r²SCAN+rVV10 run on monoclinic Pt(NH₃)₂(OH)Cl·H₂O (space group P2₁/c) finished: electron effective mass along a = 1.8 m0, electron effective mass along the b axis = 4.4 m0
r²SCAN+U run on orthorhombic CoPO₄ (cobalt(III) phosphate) (space group Pca2₁) finished: electron effective mass along a = 6.4 m0, electron effective mass along the b axis = 11 m0, electron effective mass along c = 23 m0
r2SCAN run on shimazakiite-4O (dicalcium diborate) finished: electron effective mass along a = 0.44 m0, electron effective mass along the b axis = 0.61 m0, electron effective mass along c = 0.66 m0
r2SCAN run on monoclinic ScY₂Rb₃O₆ (space group C2/m) finished: electron effective mass along the b axis = 0.58 m0, electron effective mass at 2° from the normal to the bc plane = 0.60 m0, effective electron mass at 2° to the c direction = 0.70 m0
r2SCAN run on YbPS4 (space group I41/acd) finished: m_n* parallel to the (001) plane = 16 m0, electron effective mass along c = 23 m0
r2SCAN run on monoclinic ordered In₀.₂₅Ga₀.₇₅N (space group Cm) finished: electron effective mass at 3° from the normal to the bc plane = 0.14 m0, electron effective mass along the b axis = 0.15 m0, effective electron mass at 3° to the c direction = 0.15 m0
r²SCAN+U run on Li3Mn2O5 (space group P-1) finished: conduction-band effective mass at 10° to the b direction = 1.8 m0, electron effective mass at 15° from the normal to the bc plane = 2.9 m0
r²SCAN+rVV10 run on orthorhombic (NH₄)₂CO₃·H₂O (space group Pnma) finished: electron effective mass along a = 0.59 m0, electron effective mass along c = 0.62 m0, electron effective mass along the b axis = 0.67 m0
r2SCAN run on orthorhombic RuY₃O₇ (space group Amm2) finished: electron effective mass along a = 0.48 m0, electron effective mass along the b axis = 1.6 m0, electron effective mass along c = 2.6 m0
r²SCAN+rVV10 run on triclinic C₄₄H₂₆ (space group P1̄) finished: electron m* at 20° relative to [111] = 0.48 m0, electron m* at 8° relative to [11̄1] = 2.4 m0, electron m* at 19° relative to [101̄] = 23 m0
r²SCAN+rVV10 run on tetragonal Np₃Ba₄S₁₀ (space group I4/mmm) finished: m_n* parallel to the (001) plane = 3.3 m0, electron effective mass along c = 14 m0
r²SCAN+U run on α-ferrous molybdate finished: effective electron mass at 8° to the a direction = 3.7 m0, electron effective mass along a direction 8° from the reciprocal axis c* = 7.6 m0, electron effective mass along the b axis = 14 m0
r2SCAN run on trigonal Co₂Ra₃H₁₂ (space group P3̄m1) finished: m_n* parallel to the (001) plane = 1.8 m0, electron effective mass along c = 1.1 m0
r2SCAN run on orthorhombic GaHo₃S₆ (space group Cmc2₁) finished: electron effective mass along the b axis = 0.85 m0, electron effective mass along c = 0.86 m0, electron effective mass along a = 0.86 m0
r²SCAN+rVV10 run on TlYBr4 (space group C2/m) finished: electron effective mass along the b axis = 0.43 m0, electron effective mass along a = 1.2 m0
r2SCAN run on Th3N4 (space group R-3m) finished: m_n* parallel to the (001) plane = 1.1 m0, electron effective mass along c = 0.82 m0
r²SCAN+rVV10 run on (BIBr2)(BI3) (space group Pm) finished: electron effective mass at 6° from the normal to the bc plane = 1.7 m0, effective electron mass at 6° to the c direction = 1.9 m0, electron effective mass along the b axis = 12 m0
r2SCAN run on rhombohedral RhAl₃S₆ (space group R3̄) finished: m_n* parallel to the (001) plane = 0.78 m0, electron effective mass along c = 0.87 m0
r2SCAN run on rhombohedral Li₈PoO₆ (space group R3̄) finished: m_n* parallel to the (001) plane = 1.1 m0, electron effective mass along c = 0.89 m0
r2SCAN run on Cu2Ga2TeS3 (space group C2) finished: electron effective mass at 3° from the normal to the bc plane = 0.16 m0, electron effective mass along the b axis = 0.17 m0, effective electron mass at 3° to the c direction = 0.18 m0
r2SCAN run on monoclinic Ta₂O₅ (tantalum(V) oxide) (space group C2/m) finished: electron m* at 24° relative to [101] = 0.59 m0, electron effective mass along the b axis = 0.71 m0, electron m* at 5° relative to [101̄] = 1.8 m0
r²SCAN+rVV10 run on rhombohedral YI₂ (space group R3m) finished: m_n* parallel to the (001) plane = 2.0 m0, electron effective mass along c = 37 m0
r²SCAN+rVV10 run on trigonal Fr₂PoO₃ (space group P3̄) finished: m_n* parallel to the (001) plane = 0.92 m0, electron effective mass along c = 1.6 m0
r²SCAN+U run on orthorhombic CoBaF₅ (space group P2₁2₁2₁) finished: electron effective mass along the b axis = 32 m0
r²SCAN+rVV10 run on trigonal Rb₃P₂Cl₉ (space group P3̄m1) finished: m_n* parallel to the (001) plane = 0.57 m0, electron effective mass along c = 0.49 m0
r2SCAN run on monoclinic AmHF₁₀B₂ (space group P2₁/m) finished: electron effective mass along the b axis = 6.0 m0
r²SCAN+U run on rhombohedral FeAlB₂O₆ (space group R3̄) finished: m_n* parallel to the (001) plane = 22 m0
r²SCAN+U run on tetragonal VTlRb₂OF₅ (space group I4mm) finished: m_n* parallel to the (001) plane = 18 m0, electron effective mass along c = 34 m0
r2SCAN run on trigonal Ru₂KCs₃O₈ (space group P3̄m1) finished: m_n* parallel to the (001) plane = 14 m0
r2SCAN run on Na4HfO4 (space group P-1) finished: electron m* at 21° relative to [111̄] = 0.49 m0, electron m* at 15° relative to [11̄0] = 0.50 m0, effective electron mass at 17° to the c direction = 0.58 m0
r²SCAN+rVV10 run on monoclinic CaSb₂O₄ (space group C2/m) finished: electron effective mass along c = 0.72 m0, electron effective mass along the b axis = 0.89 m0, electron effective mass perpendicular to the bc plane = 7.4 m0
r²SCAN+rVV10 run on TlCuAsCl6 (space group C2) finished: electron effective mass at 12° from the normal to the bc plane = 6.8 m0, electron effective mass along the b axis = 11 m0, effective electron mass at 12° to the c direction = 23 m0